## short-circuited Ru(0001)/wurtzite Al₀.₆₇Sc₀.₃₃N(0001)/Ru(0001) capacitor, 8 cation planes thick, ordered alloy with zigzag chains of the rarer cation, hcp Ru strained to fit the film, abrupt single-domain model, at the interface that the polarization points away from
r2SCAN+rVV10 results
remark: not checked against measurements
areal density of contacts from the film's N to the electrode's Ru: 16.9 per nm²
shortest length of contacts from the film's N to the electrode's Ru: 2.06 Å
mean length of contacts from the film's N to the electrode's Ru: 2.30 Å
areal density of contacts from the film's Al to the electrode's Ru: 13.3 per nm²
shortest length of contacts from the film's Al to the electrode's Ru: 2.69 Å
mean length of contacts from the film's Al to the electrode's Ru: 2.92 Å